Computed values

At the r²SCAN+rVV10 level, a Ru atom (bonded to 7 C, and to W of the surface) of intact adsorbed tricarbonyl(2,3-dimethylbutadiene)ruthenium on bare (110)-oriented tungsten surface (at a coverage of 0.88/nm²) (remark: at best metastable, as a reacted form is lower) shows a min. Ru-C bond distance of 1.99 Å, a longest Ru–C bond length of 2.23 Å, a d(Ru–W_surf) of 2.73 Å and a height z (z = 0 at the top heavy atom of the adsorbate-free surface) of 2.3 Å.
According to r²SCAN+rVV10, a C atom (in C7H9Ru; bonded to 2 H and 2 C) of the adsorbed product of the step N-H* + Ru(EtCp)2 → N-Ru(EtCp)* + EtCpH on β-Si3N4 (0001) with surface densities of 6.0 nm⁻² for NH2 and 6.0 nm⁻² for NH (at a coverage of 0.67/nm²) (remark: the product may have lower forms) has a bond length d(C-H) of 1.10 Å, a smallest bonded C–C distance of 1.50 Å, a longest C–C bond length of 1.52 Å and a height z (z = 0 at the top heavy atom of the adsorbate-free surface) of 3.2 Å.
At the r2SCAN level, an O atom (bonded to 3 Ga; 2.68 Å from the defect) (the lower in shift of 2 such) at an O vacancy holding one H (charge -1; as H on metal; the missing O was bonded to 3 Ga; nearest metals Ga at 1.1 Å, Ga at 1.6 Å, Ga at 2.5 Å, Ga at 3.1 Å and Ga at 3.4 Å) in Ga2O3 in the amorphous state (remark: not checked against measurements; a learned potential made the glass; metals trap two of the electrons, and in HSE06 such forms are almost never as stable as charge +1; without the cell's charged background, about 0.2 eV higher per unit of positive charge; with the core hole its sign may differ) shows an initial-state O 1s core-level binding energy shift relative to the O average in the defect-free film of -0.36 eV and a change in the atom's initial-state O 1s binding energy on introducing the defect of -0.57 eV.
At the r2SCAN level, carbon displaced off-center from the aluminum lattice site in ruthenium aluminide (RuAl) (space group Pm-3m) (remark: not checked against measurements) shows a relative formation energy of C (most stable site = 0) under extreme Ru-rich conditions, at which a native defect forms at no energy cost of 1.16 eV, a relative formation energy of C (most stable site = 0) under extreme Al-rich conditions, at which a native defect forms at no energy cost of 2.11 eV and a ΔEf relative to the most stable C site (midpoint chemical potentials) of 1.63 eV.
At the RPBE ΔSCF on r²SCAN+rVV10 geometries level, a C atom (bonded to 3 H and C; one of 2 alike) of intact adsorbed acetone on bare CoSi2(111) slab whose topmost trilayer is Si–Co–Si (at a coverage of 0.91/nm²) (remark: its lab check passed, but had no case like this; a bond of the surface opens) shows a C 1s BE (vs. EF, one-point calibration to experiment) of 284.24 eV.
According to transition-state theory on HSE06-D3(BJ)//r²SCAN+rVV10, the reaction Al (second layer) + Si (top layer) → Al (top layer) + Si (second layer) (direct exchange between the top two layers; the two bonded atoms swap places directly, with no adatom or vacancy to help) on clean Si(001)-(2×1) surface, εxx = εyy = +3.0% (surface cell area 2.51 nm²) (remark: not checked against measurements; a bare dimer is flat rather than buckled in some state; its electronic state is in doubt; on this stretched face a flat dimer may be lower) has a base-10 logarithm of the rate constant (s⁻¹) at 400 °C, with an intermediate as the initial state of -0.4, a base-10 logarithm of the rate constant (s⁻¹) at 600 °C, with an intermediate as the initial state of 2.8, a base-10 logarithm of the rate constant (s⁻¹) at 800 °C, with an intermediate as the initial state of 4.8 and a base-10 logarithm of the rate constant (s⁻¹) at 1000 °C, with an intermediate as the initial state of 6.2.
At the HSE06 on r²SCAN geometries level, an O atom (bonded to 1 In and 2 Ga; 3.86 Å from the defect) at an O vacancy holding one H (charge -1; as H on metal; the missing O was bonded to 3 Ga; nearest metals Ga at 1.4 Å, Zn at 2.0 Å, Ga at 2.3 Å, Zn at 3.0 Å and Ga at 3.2 Å) in a-In–Ga–Zn–O with cation ratio In:Ga:Zn = 1:2:1 (remark: such values missed their lab check; a learned potential made the glass; metals trap two of the electrons, and in HSE06 such forms are almost never as stable as charge +1) shows an electric quadrupole coupling constant C_Q of the O-17 nucleus of 5.95 MHz.
According to r2SCAN, Ce-doped m-Hf0.5Zr0.5O2 (P21/c), 12.5 cat% Ce (fully relaxed Hf14Zr14Ce4O64 supercell, one special quasi-random structure) (remark: not checked against measurements) has a mean high-frequency relative permittivity of 4.93.
According to HSE06-D3(BJ)//r²SCAN+rVV10, the reaction Al* + 3 F* + TMEDA(g) → Al vacancy + AlF3(TMEDA)(g) (TMEDA = tetramethylethylenediamine) at a top Al atom (originally bonded to 3 F and 3 O) on fluorinated α-Al2O3(0001), θ(F) = 10.2 nm⁻² (surface: rebuilt, cell area: 1.37 nm²) (remark: not checked against measurements; the starting site has a lower form; the surface has many rebuilt forms, and lower ones may exist) has a ΔE_rxn per atom removed (overall reaction) of 2.42 eV.
At the r²SCAN-D4//ωB97X-D3(BJ) level, dissociative electron attachment to gas-phase MoO2S yielding O⁻ and MoOS (remark: not checked against measurements) shows a minimum energy thermochemically required for the reaction at 0 K of 4.53 eV.
According to RPBE//rev-vdW-DF2, NH2NH(ads) on Mo(110) precovered with cyclopentadienyl (Cp) groups at 2.3 per nm² (1.75 nm² surface supercell) (remark: the same calculation in rev-vdW-DF2 missed its lab check on clean surfaces) has an energy of formation from NH3(g) and H2(g) of 1.12 eV.
At the optB88-vdW//rev-vdW-DF2 level, the elementary step cyclo[C(CH2CH3)(SiH2)CHCHCHCH]* → cyclo[C(CH2CH3)(SiH)CHCHCHCH]* + H* on the Ni/Si-terminated NiSi(111) surface (remark: the same calculation in rev-vdW-DF2 missed its lab check; the surface itself rearranges; a lower path, on which other bonds change too, may exist; the barrier may be too low, as DFT didn't follow the whole path) shows an Ea from the adsorbed reactant of 0.39 eV.